Simulation summary

r²SCAN run on AcRe2O8Br (C2/m, #12) finished: Vzz at the Ac nucleus = 14.3 ×10²¹ V/m², EFG asymmetry (Ac) = 0.13, Vzz at the Re nucleus = -1.10 ×10²¹ V/m², EFG asymmetry (Re) = 0.20, Re quadrupolar coupling constant CQ (absolute value) = 51.4 MHz, highest NQR transition frequency for Re = 15.3 MHz
r2SCAN+rVV10 run on C15H13KN2OS2 (P-1) finished: formation energy from the elements = -0.13 eV per atom
r²SCAN run on Nb2Co2GaBi (I-42d, #122) finished: energy above hull (E_hull) = 74 meV/atom, cohesive energy per atom = 4.75 eV per atom, density = 9.52 g/cm^3, ΔEf with SOC = -0.153 eV per atom
r²SCAN run on BaAu2F8 (I-4, #82) finished: 16 component of the elastic stiffness tensor in Voigt notation = -4.7 GPa